[rev-vdW-DF2 on r²SCAN+rVV10 geometries] glassy Zr2Al2O7, one H2 molecule, energetically preferred site in one glass model, centered 2.57 Å from the nearest atom of the unperturbed network, closest approach H–O at 2.24 Å (remark: not checked against measurements; a learned potential made the glass; for the intact gas, which may also react with the glass): solution energy E_sol (gas-phase reference, negative = bound) = 0.10 eV
[RPBE on rescaled r²SCAN geometries] hafnium (P6_3/mmc), B_i center, most favorable B site, 6-fold coordinated by Hf, μ_B = μ(α-rhombohedral B) (remark: the same calculation in r2SCAN missed its lab check on heats of solution): dissolution energy neglecting zero-point vibrations = -0.58 eV
[r2SCAN] interstitial Ir in Si-rich a-SiN:H (13 at.% H), total charge +3, EF halfway between the band edges, sample mean over cells with the metal at each cell's lowest-energy site (remark: not checked against measurements; the glass is a bond-switching model): solution energy relative to bulk Ir = 3.71 eV, formation energy with μ_Ir set to the energy of an isolated Ir atom = -3.40 eV
[PBEsol on r²SCAN geometries] niobium disilicide (P6_222), Fe_Nb center (remark: not checked against measurements): Fe impurity formation energy, referenced to bulk Fe and bulk Nb = 1.78 eV
[PBEsol on rescaled r²SCAN geometries] rhodium silicide (Pnma), P bound to the Rh vacancy, P coordinated by 5 Rh and 3 Si, one Si displaced from its site onto the Rh sublattice, vacancy formation energy included, P from PH3 with H2 as by-product, removed Rh referenced to elemental Rh (remark: not checked against measurements): dissolution energy neglecting zero-point vibrations = 2.80 eV, E_sol incl. r2SCAN ZPE = 2.63 eV
[PBEsol on rescaled r²SCAN geometries] dititanium nitride (P4_2/mnm), I bound to the N vacancy, I with 8 Ti and 3 N neighbours, host Ti off its lattice sites, vacancy formation included, I from HI releasing H2, μ_N from elemental N (remark: not checked against measurements): dissolution energy neglecting zero-point vibrations = 9.73 eV, E_sol incl. r2SCAN ZPE = 9.76 eV
[rev-vdW-DF2 on r²SCAN+rVV10 geometries] glassy GeSe2, one N2 molecule, energetically preferred site in one glass model, centered 3.61 Å from the nearest atom of the unperturbed network, closest approach N–Se at 3.53 Å (remark: not checked against measurements; a learned potential made the glass): solution energy E_sol (gas-phase reference, negative = bound) = -0.23 eV
[optB86b-vdW on r²SCAN geometries] cobalt disilicide (Fm-3m), Sb_i center (remark: not checked against measurements; a lower, disordered structure isn't counted; it pushes an atom of Co off its site): solution energy of Sb relative to bulk Sb = 3.72 eV
[PBEsol on r²SCAN geometries] purple plague (Fm-3m), Sb_Al center, rich limits from the elemental reference phases or the onset of spontaneous vacancy formation, neglecting secondary compound phases (remark: not checked against measurements): heat of solution of bulk antimony at the Au-rich limit = 0.56 eV, heat of solution of bulk antimony at the Al-rich limit = 1.24 eV
[r2SCAN] titanium monosilicide (Pnma), Cr_i center (remark: not checked against measurements): solution energy of Cr relative to bulk Cr = 4.30 eV
[PBEsol on r²SCAN geometries] an extra Ni atom in borosilicate glass with four B to 15 Si, charge +2, Fermi level at mid-gap, mean over cells' lowest sites (remark: not checked against measurements; the glass is a bond-switching model): solution energy relative to bulk Ni = 5.37 eV, formation energy with μ_Ni set to the energy of an isolated Ni atom = -0.09 eV
[PBEsol on r²SCAN geometries] iridium monosilicide (Pnma), Au_Si center, rich limits from the elemental reference phases or the onset of spontaneous vacancy formation, neglecting secondary compound phases (remark: not checked against measurements): heat of solution of bulk gold at the Ir-rich limit = 1.86 eV, heat of solution of bulk gold at the Si-rich limit = 3.32 eV
[PBEsol on r²SCAN geometries] Nb4N3 (I4/mmm), Bi_Nb center, most stable of the symmetry-inequivalent sites, chemical-potential limits from the pure elements or the onset of spontaneous vacancies, other compounds neglected (remark: not checked against measurements): heat of solution of bulk bismuth at the Nb-rich limit = 5.87 eV, heat of solution of bulk bismuth at the N-rich limit = 3.84 eV
[RPBE on r²SCAN geometries] Ti5Si3 (P63/mcm), V on Ti's site, the lowest of the inequivalent sites, rich limits set by the pure elements or spontaneous vacancies, ignoring other compounds (remark: not checked against measurements): heat of solution of bulk vanadium at the Ti-rich limit = 0.07 eV, heat of solution of bulk vanadium at the Si-rich limit = -1.13 eV
[r²SCAN+rVV10] glassy Nb2O5, one H2O molecule, energetically preferred site in one glass model, centered 2.4 Å from the nearest atom of the unperturbed network, closest approach H–O at 1.64 Å (remark: not checked against measurements; a learned potential made the glass; for the intact gas, which may also react with the glass): solution energy E_sol (gas-phase reference, negative = bound) = -1.47 eV, solution-energy zero-point correction ΔE_ZPE = 0.11 eV
[r2SCAN] Ni2Al3 (P-3m1), Mn on Ni's site, rich limits set by the pure elements or spontaneous vacancies, ignoring other compounds (remark: not checked against measurements): heat of solution of bulk manganese at the Ni-rich limit = 1.73 eV, heat of solution of bulk manganese at the Al-rich limit = 0.14 eV
[r²SCAN+rVV10 on r²SCAN geometries] Na_i in amorphous GeSe, total charge +1, EF halfway between the band edges, sample mean over cells with the metal at each cell's lowest-energy site (remark: not checked against measurements; a learned potential made the glass): solution energy relative to bulk Na = -1.88 eV, formation energy with μ_Na set to the energy of an isolated Na atom = -3.01 eV
[r2SCAN] titanium trialuminide (I4/mmm), Be_Ti center (remark: not checked against measurements): Be impurity formation energy, referenced to bulk Be and bulk Ti = 3.14 eV
[PBEsol on r²SCAN geometries] TiSi2 (Cmcm), Os on Si's site, the lowest of the inequivalent sites (remark: not checked against measurements): Os impurity formation energy, referenced to bulk Os and bulk Si = 0.76 eV
[rev-vdW-DF2 on r²SCAN+rVV10 geometries] glassy ZrSiO4, one H2O molecule, energetically preferred site in one glass model, centered 2.28 Å from the nearest atom of the unperturbed network, closest approach H–O at 1.59 Å (remark: not checked against measurements; a learned potential made the glass; bonds of the glass change; for the intact gas, which may also react with the glass): solution energy E_sol (gas-phase reference, negative = bound) = -0.88 eV
[optB86b-vdW on r²SCAN geometries] Mo3Al (No. 223), bismuth incorporated on the aluminum sublattice (remark: not checked against measurements): Bi impurity formation energy, referenced to bulk Bi and bulk Al = 2.82 eV
[optB86b-vdW on r²SCAN geometries] Ta5N6 (P6_3/mcm), Zr_Ta center, most stable of the symmetry-inequivalent sites (remark: not checked against measurements): Zr impurity formation energy, referenced to bulk Zr and bulk Ta = -1.66 eV
[RPBE on r²SCAN geometries] tantalum hemicarbide (P-3m1), Bi_C center (remark: not checked against measurements): dissolution energy of Bi with bulk Bi and diamond as reference states = 10.92 eV
[DD-PBE0 on r²SCAN geometries] Co_i in amorphous LaAlO3, total charge +3, EF halfway between the band edges, sample mean over cells with the metal at each cell's lowest-energy site (remark: not checked against measurements; a learned potential made the glass): formation energy with μ_Co set to the energy of an isolated Co atom = -2.44 eV